Calculated properties

Rh (space group Fm-3m), randomly distributed Zr_Rh substitutional defects, 12.0 per 100 lattice sites | PBEsol | shortest distance from Zr to the nearest Zr 2.83 Å | shortest distance from Zr to the nearest Rh 2.54 Å | shortest distance from Rh to the nearest Rh 2.58 Å